Simulation summary

When orthorhombic K2HfH4F2 (#38) is calculated with GW (G0W0 from HSE06), the calculated energy band gap is 6.42 eV. When the (010) face of orthorhombic Sn4OF6 (#19) (10.7 Å thick) is calculated with HSE06, the calculated energy band gap is 4.27 eV. When orthorhombic AgHg2GaSe2S2 (#42) is calculated with PBE0-1/3, the calculated energy band gap is 2.03 eV. We ran PBEsol on cubic CrFe2Al (#216) (remark: doubtful) and found that its calculated energy band gap is 0.00 eV. When an ultrathin sheet of monoclinic Pt3TeS2Se3 (#8) (1L nanosheet) is calculated with HSE12, the calculated energy band gap is 2.05 eV. When the (101) surface of Mg2TiAu3 (P4/mmm) (12.1 Å film) is calculated with r2SCAN+D3(BJ)-ATM, the calculated energy band gap is 0.00 eV. When a (11-20)-oriented film of SrAgCu (approximately 11 Å thick, with Au on the outermost Ag sites) is calculated with HSE06, the calculated energy band gap is 0.00 eV. We ran HSE06 on the (001) face of orthorhombic ScPtAl (#62) (7.5 Å thick) and found that its calculated energy band gap is 0.00 eV. When the (100) face of monoclinic Ag2GaAl6 (#12) (8.5 Å thick) is calculated with HSE06, the calculated energy band gap is 0.00 eV. We ran r2SCAN+D3(BJ) on tetragonal ZrOS (P4/nmm) and found that its calculated energy band gap is 1.15 eV. When the (110) face of tetragonal ordered AlP0.5As0.5 (#122) (9.8 Å thick) is calculated with HSE06, the calculated energy band gap is 1.56 eV. When the (101) face of tetragonal ordered Hf2.5Ti0.5Rh2 (#123) (9.6 Å thick) is calculated with HSEsol, the calculated energy band gap is 0.00 eV. When tetragonal Ba2NiO4 (#139) is calculated with HISS, the calculated energy band gap is 0.00 eV. When BaIrO5 (P-1) is calculated with HSE06, the calculated energy band gap is 0.00 eV. When tetragonal Ba2Mg5Si3 (#99) is calculated with HSE06, the calculated energy band gap is 0.00 eV. We ran PBEsol+DMFT on the (001) face of orthorhombic MoCo2 (#63) (8.2 Å thick) and found that its calculated energy band gap is 0.00 eV. When tetragonal CoPt2Ni (#139) is calculated with PBEsol+DMFT, the calculated energy band gap is 0.00 eV. We ran rev-vdW-DF2 on tetragonal NdOI (#129) and found that its calculated energy band gap is 0.00 eV. When the (100) face of tetragonal RaMnSbF (#129) (4.5 Å thick) is calculated with HSE06 (remark: not the ground state), the calculated energy band gap is 0.00 eV. We ran HSEsol on tetragonal ScPt5Zn4 (#123) and found that its calculated energy band gap is 0.00 eV. When the (110) surface of Hf3TaRh2 (P4/mmm) (4.6 Å film) is calculated with HSE06, the calculated energy band gap is 0.00 eV. When monoclinic ScIn2GaAl3N7 (#8) is calculated with r2SCAN, the calculated energy band gap is 2.03 eV. When ZrPtNi4 (F-43m) is calculated with HISS, the calculated energy band gap is 0.00 eV. When hexagonal SrAu2In (#194) is calculated with r2SCAN-L, the calculated energy band gap is 0.00 eV.